Calculated properties

| Crystal | Space group | Method | Cobalt 3d occupation number per atom | Co 3d-band center vs. VBM (occupied states) [eV] | Nitrogen 2p occupation number per atom | N 2p-band center vs. VBM (occupied states) [eV] | Oxygen 2p occupation number per atom | O 2p-band center vs. VBM (occupied states) [eV] |
|---|---|---|---|---|---|---|---|---|
| Na3Co(NO2)6 | R-3 | r²SCAN+U | 7.5 | -1.88 | 2.6 | -7.08 | 4.5 | -3.56 |